HSE06 run on O vacancy near the nitrided SiO2/4H-SiC interface (polar faces), interface 1: nitrided SiO2/4H-SiC(0001), Si face, depth into amorphous SiO2: 3.9 Å, site coordination: 2 Si (remark: one site in one model; one charge is only metastable; this method missed its lab check) finished: (+1/0) charge transition level above the VBM of 4H-SiC = -0.04 eV, thermodynamic charge-transition level ε(+1/0) below the conduction-band minimum of 4H-SiC = 3.17 eV, +1/0 CTL referenced to the VBM of amorphous SiO2 = 2.48 eV, EC − Et (+1/0, a-SiO2) = 4.99 eV, (0/-1) charge transition level above the VBM of 4H-SiC = 3.43 eV, thermodynamic charge-transition level ε(0/-1) below the conduction-band minimum of 4H-SiC = -0.29 eV